α-cristobalite SiO2(101) at a surface fluorine coverage of 4.9 nm⁻², surface Si atom (bonded to F and 2 O, and to O of the adsorbate; 1.5 Å below the adsorbate-free surface's top heavy atom) beside adsorbed atomic O, surface coverage 0.61 nm⁻² by r2SCAN ΔSCF on r2SCAN+rVV10 geometries (remark: its lab check passed, but had no case like this; a bond of the surface opens) => Si 2p3/2 core-electron binding energy (CEBE) from the adsorbate-free substrate's vacuum level on a scale anchored to one measured line 110.02 eV, binding energy offset of the silicon 2p3/2 photoemission peak from the substrate's own peak 0.24 eV, initial-state Si 2p3/2 chemical shift referenced to the substrate signal 0.09 eV, Si 2p3/2 final-state shift vs. the substrate line 0.15 eV